Computed values

According to DFT (LDA), Tl₂MnSiSe₄ (I4̄2m) (remark: not the ground state) has a largest spin moment on one atom of 4.640 μB.
At the DFT (r2SCAN) level, the (11-20) surface of IrCo (P-6m2) (4.0 Å film) (remark: doubtful: the run may have ended in a false, metastable or unconverged electronic or spin state) shows a largest spin moment on one atom of 2.257 μB.